Computed values

AgAuCl4 [C2/c], sheet, 1 layer
functional: r2SCAN meta-GGA
conduction band minimum below the vacuum level: 5.78 eV

CaMgP2Se6 [R3, #146]
functional: MACE-MPA-0+D3(BJ) (machine-learned potential)
mean atomic volume: 24.6 Å^3/atom

monoclinic Ga2Se3
functional: HSE06 hybrid DFT
theoretical largest gap near E_F: 2.140 eV
theoretical ε(lowest unoccupied) − ε(highest occupied): 2.140 eV
observed: band gap 1.98 eV (β, 300 K, indirect, optical absorption)

Sr2PtSn6 [P-3m1, #164], (0001) slab, 6.0 Å film
functional: PET-MAD-S 1.6 (machine-learned potential)
surface energy σ: 0.58 J/m^2

TiPtTe4 [P-3m1, #164], neutral titanium-site vacancy, 24-atom cell, from the pure elements
functional: mBEEF
remark: doubtful: it includes the strain energy of another functional's geometry
E_form: 3.33 eV

NaH4AsO5 [P2_1/m, #11], substitutional nitrogen impurity at the oxygen site (next to 1 As and 3 H), 10% N
functional: HSE06 hybrid DFT
remark: doubtful
theoretical largest gap near E_F: 2.452 eV

CaMgIn [Pnma, #62], neutral calcium antisite on the magnesium site, 24-atom cell
functional: r2SCAN meta-GGA
average outward movement of the atoms coordinating the defect site: 0.126 Å
maximum atomic displacement in the host lattice: 0.175 Å

WPt4 [I4/m, #87]
functional: r2SCAN meta-GGA
unit-cell parameter a: 6.246 Å
c: 3.902 Å
D_calc: 21.04 g/cm3
mean nearest-neighbour distance: 2.740 Å
shortest interatomic distance d_min: 2.736 Å

Sr7Ag3 [P63mc], Li substituting for Ag, 16.7% Li
functional: r2SCAN meta-GGA
unit-cell parameter a: 11.40 Å
c: 7.388 Å
⟨d_NN⟩ (dopant site, 6-fold coordination): 3.492 Å
atomic volume change ΔΩ/Ω_0: 2.414 %

CsRbK2OI2 [I4mm], neutral O interstitial, 35-atom cell
functional: r2SCAN meta-GGA
maximum atomic displacement in the host lattice: 0.700 Å

Ga5As3Se3 [Pmm2, #25]
functional: HSE06 hybrid DFT
mean atomic volume: 24.3 Å^3/atom

Ni9Si2Sb [P4/mmm, #123], neutral antimony antisite on the nickel site (site 4 of 4), 48-atom cell, from the pure elements
functional: PET-OMat-S (machine-learned potential)
E_form: 2.35 eV

IrSb2 [P2_1/c, #14], (001) slab, 6.1 Å film
functional: rMS-RPBEl
remark: doubtful
electron work function: 4.14 eV

Rb2Cd2OS2 [P-1, #2]
functional: MACE-MPA-0 (machine-learned potential)
mean atomic volume: 26.3 Å^3/atom

TiNb2Cu12 [I4/m, #87]
functional: r2SCAN meta-GGA
density of states within about 0.4 eV of the Fermi energy: 0.543 states/eV per atom
mixing enthalpy with respect to I4/m NbCu4 and I4/m TiCu4: 3.935 meV per atom

ZrTiAs2 [R3m]
functional: PET-OMat-S (machine-learned potential)
lowest optical phonon frequency at Γ (imaginary shown as negative): 166.9 cm-1

Ti2Ir3Sn2 [R3m, #160], (11-20) slab, 8.8 Å film
functional: r2SCAN meta-GGA
mean nearest-neighbour distance: 2.581 Å
film thickness (nucleus to nucleus): 7.270 Å
shortest interatomic distance d_min: 2.458 Å

K2HgGeSe4 [I-42m, #121]
functional: r2SCAN meta-GGA
remark: doubtful
directionally averaged hole effective mass (harmonic mean): 1.122 m0

Hf2CoAl3 [P6_3/mmc, #194], neutral aluminum antisite on the hafnium site, 36-atom cell, from the pure elements
functional: MACE-MPA-0 (machine-learned potential)
E_form: 0.79 eV

Li2RaGeSe4 [I-42m, #121]
functional: DFT (PBEsol)
mean atomic volume: 26.0 Å^3/atom

Hf2Zr2C3O [R-3m, #166]
functional: DFT (PBEsol)
density of states within about 0.4 eV of the Fermi energy: 0.285 states/eV per atom

Zr3Ta3Si2Ge [P-62m, #189]
functional: mBEEF
density of states within about 0.4 eV of the Fermi energy: 0.770 states/eV per atom

Ta3Ge2 [P4/mbm], (100) surface, 3.4 Å film
functional: DFT (PBEsol)
electron work function: 4.52 eV

NbW2MoSe8 [Cm]
functional: r²SCAN+D3(BJ)
density of states within about 0.4 eV of the Fermi energy: 0.264 states/eV per atom